Formula & Theory & Remark & Calculated bandgap with tail states [eV] \\
\hline
amorphous Mg50Si40Ta10 oxynitride with 35% N & HSE06 & a learned potential made the glass & 4.019 \\
a-Si14.1Al13.4Sc9Mg2.8O52.8N7.9 & r2SCAN & a learned potential made the glass & 3.415 \\
a-Si22.6Y13.8O59.2N4.5 & HSE06 & a learned potential made the glass & 5.164 \\
a-Si29.2Ti3.5Sc2.1O58.7N6.5 & HSE06 & a learned potential made the glass & 3.740 \\
a-Si21.1Y10.9Sc4.4O60.4N3.2 & HSE06 & a learned potential made the glass & 5.185 \\
amorphous Al-doped SiO2 (9 cation % Al) & HSE06 & a learned potential made the glass & 6.321 \\
a-Si-Al-Y-O (cation ratio Si:Al:Y = 45:32:23) & r2SCAN & a learned potential made the glass & 4.661 \\
a-Si25.5Sr17O36.2N21.3 & HSE06 & a learned potential made the glass & 3.960 \\